DFT results

1. Rh in Fm-3m, Ta randomly substituted for Rh, concentration of 2.9 per 100 host sites, no thermal vibrations, isotropic average: r2SCAN + Kubo-Greenwood on PBEsol geometries ρ_0 7.9 μΩ·cm, residual electrical resistivity normalized by defect concentration 2.7 μΩ cm per % of sites
2. zircon-type ZrSiO4, interstitial H (H(i)), charge +1, C1 symmetry, local vibrational mode: the 4th highest of 4, mostly of atoms other than the defect's H, in a phonon gap: DFT (r2SCAN) normalized kinetic energy distribution (KED) weight in the mode for a neighboring O atom 1.00 Å away from the defect's H 0.55, fractional contribution to the mode kinetic energy from a Si atom in the neighbourhood of the defect 0.28, fraction of the mode's kinetic energy localized on the defect's H atom 0.08
3. α-In2Se3-structured Al2O3 single layer, coherent polarization switching at fixed lattice, from fourfold-coordinated metal at the bottom and sixfold at the top, s = path length over all atoms: r2SCAN+rVV10 (remark: not checked against measurements) change in electrostatic potential from the vacuum below to the vacuum above at s = 0.26 Å along the path -4.02 V, change in electrostatic potential from the vacuum below to the vacuum above at s = 0.55 Å along the path -3.63 V, change in electrostatic potential from the vacuum below to the vacuum above at s = 0.83 Å along the path -2.93 V, change in electrostatic potential from the vacuum below to the vacuum above at s = 1.04 Å along the path -2.24 V, change in electrostatic potential from the vacuum below to the vacuum above at s = 1.38 Å along the path -0.98 V, change in electrostatic potential from the vacuum below to the vacuum above at s = 1.66 Å along the path -0.23 V
4. alpha-quartz GeO2 in P3_121, Si–Y complex (SiGe–YGe), charge 0, spin 1/2, about C1 symmetry, nucleus: O with 1 Ge at 1.70 Å and 1 Y at 2.08 Å, 2.87 Å from the atom with the most spin: r2SCAN on HSE06 geometries (remark: a lower, rearranged state exists) oxygen-17 quadrupole coupling constant (QCC) -5.40 MHz, N↑ − N↓ in the atom's Voronoi cell 0.085 electrons